{"formula": "Zn3Cd2S4Se", "sg": "No. 160", "case": "(11-20) surface plane, 4.0 Å film", "xc": "DFT (LDA)", "remark": "doubtful: it includes the strain energy of another functional's geometry", "surface formation energy [J/m2]": 0.45}
{"formula": "ordered In0.75Ga0.25P", "sg": "No. 38", "case": "neutral P monovacancy (next to 1 Ga and 3 In), 32-atom cell, from the pure elements", "xc": "DFT (r2SCAN)", "defect formation energy [eV]": 2.79}
{"formula": "C14 YMg2", "sg": "No. 194", "case": "(10-10) surface plane, 5.2 Å film", "xc": "DFT (PBEsol)", "surface formation energy [J/m2]": 0.95}
{"formula": "InBr", "sg": "No. 63", "case": "Br-site Te, 1 in 12", "xc": "PET-MAD-S 1.6 (machine-learned potential)", "ΔE_sub [eV]": 1.29}
{"formula": "Hf2Zr2TiAlN6", "sg": "C2", "xc": "DFT (LDA)", "electronic density of states near the Fermi level (within about 0.4 eV) [states/eV per atom]": 0.270}
{"formula": "Al2CTe", "sg": "No. 160", "case": "(11-20) surface plane, 5.4 Å film", "xc": "DFT (LDA)", "conduction band minimum below the vacuum level [eV]": 4.43}
{"formula": "RuOsAs4", "sg": "No. 10", "case": "(110) surface plane, 10.6 Å film", "xc": "DFT (LDA)", "workfunction [eV]": 5.14}
{"formula": "SrZnNF", "sg": "P4/nmm", "case": "(100) surface, 5.5 Å film", "xc": "AM05", "conduction band minimum below the vacuum level [eV]": 2.21}
{"formula": "ScInAl4N6", "sg": "Cm", "xc": "PET-OMat-S+D3(BJ) (machine-learned potential)", "enthalpy of formation [eV per atom]": -1.33}
{"formula": "B2 WTa", "xc": "DFT (PBE)", "cell parameter a [angstrom]": 3.240, "theoretical density [g cm⁻³]": 17.81, "mean nearest-neighbour distance [angstrom]": 2.806, "shortest interatomic distance d_min [angstrom]": 2.806}
{"formula": "ZnSnMg2O4", "sg": "No. 123", "xc": "MACE-MPA-0 (machine-learned potential)", "remark": "doubtful: the cell and its end members may not have kept one structure", "ΔE_mix vs. Pm-3m Mg3ZnO4 and Pm-3m Sn3ZnO4 [meV atom⁻¹]": 166.3}
{"formula": "A-type Gd2O3", "xc": "DFT (LDA)", "largest local magnetic moment (spin contribution) [μB]": 6.778}
{"formula": "NiAs-type CrSb", "sg": "No. 194", "xc": "DFT (LDA)", "electronic density of states near the Fermi level (within about 0.4 eV) [states/eV per atom]": 0.630, "spin polarization P close to the Fermi level [%]": 25.42, "largest local magnetic moment (spin contribution) [μB]": 2.687, "measured": "ordered moment 2.8 μB (NiAs type, for Cr, neutron diffraction)"}
{"formula": "Hf2TiVO8", "sg": "Pm", "case": "Ta substituting for Hf (site 1 of 2), 1 in 4", "xc": "DFT (PBE)", "remark": "doubtful", "ΔE_sub [eV]": 2.01}
{"formula": "MoWSeTe3", "sg": "No. 156", "case": "neutral Mo-on-Se antisite, 24-atom cell", "xc": "rev-vdW-DF2", "remark": "doubtful", "net magnetic moment of the simulation cell (spin only) [μB]": 0.211, "largest local magnetic moment (spin contribution) [μB]": 0.090}
{"formula": "ordered Mg0.5Zn0.5O", "sg": "No. 166", "case": "neutral Mg monovacancy, 28-atom cell, from the pure elements", "xc": "DFT (PBE)", "defect formation energy [eV]": 6.97}
{"formula": "NbSTe", "sg": "No. 160", "xc": "PBE+D3(BJ)", "volume [Å³ per atom]": 22.0}
{"formula": "InGa2P3", "sg": "Cmc21", "case": "(110) surface, 3.9 Å film", "xc": "PBEsol+D3", "remark": "doubtful: it includes the strain energy of another functional's geometry", "surface formation energy [J/m2]": 0.75}
{"formula": "Cu2ZnHfS4", "sg": "I-4", "case": "Co substituting for Cu (site 1 of 2), 1 in 8", "xc": "PET-OMat-S (machine-learned potential)", "ΔE_sub [eV]": 0.78}
{"formula": "SnZrS4", "sg": "No. 10", "case": "atomically thin sheet, 2 layers", "xc": "PBE+D3(BJ)", "E_vac − E_VBM [eV]": 6.55}
{"formula": "MoTiS4", "sg": "No. 187", "case": "S-site As (next to 3 Mo), 1 in 16", "xc": "rev-vdW-DF2", "electronic density of states near the Fermi level (within about 0.4 eV) [states/eV per atom]": 0.401}
{"formula": "AlInSc2N4", "sg": "No. 25", "case": "Al-site Sn, 1 in 4", "xc": "DFT (r2SCAN)", "ΔE_sub [eV]": 3.88}
{"formula": "ordered Hf0.5Zr0.5O2", "sg": "No. 11", "case": "(010) surface plane, 5.4 Å film", "xc": "DFT (PBEsol)", "conduction band minimum below the vacuum level [eV]": 2.76}
{"formula": "ordered GaP0.2As0.8", "sg": "No. 160", "case": "(11-20) surface plane, 6.0 Å film", "xc": "DFT (PBEsol)", "surface formation energy [J/m2]": 0.76}